Computed values

low-density non-crystalline InGaZnO4 (mass density 5.24 g/cm³), Ga atom (bonded to 4 O; 3.39 Å from the defect) at an O vacancy (charge +2; the missing O was bonded to 2 In and 2 Zn; nearest metals In at 2.0 Å, Zn at 2.2 Å, Zn at 2.3 Å, Ga at 3.4 Å and Ga at 3.8 Å) by r2SCAN meta-GGA (remark: such values missed their lab check; a learned potential made the glass; includes a lasting rearrangement of the glass) -> quadrupole coupling C_Q of ⁷¹Ga 25.2 MHz, field-gradient asymmetry η 0.03